Computed values

Rh(111) with adsorbed AsH<sub>3</sub> and no other surface species or termination layer, 1.01 intact molecules per nm²
functional: r2SCAN+rVV10
remark: at best metastable, as a reacted form is lower in r2SCAN+rVV10
net Bader charge on the adsorbate: 0.27 e
work function change on adsorption: -0.73 eV

substitutional W on one Si site 1.5 Å below the Si-terminated IrSi(011) surface, cell edges b₀ < a₀ < c₀
functional: BEEF-vdW on rescaled rev-vdW-DF2 geometries
remark: the same calculation in rev-vdW-DF2 missed its lab check on pure metals; a whole plane shifted sideways, so it may depend on the slab's size; reference state: a whole plane shifted sideways, so it may depend on the slab's size
segregation energy (from the like site 4.5 Å deep, negative if this site is favored): -0.07 eV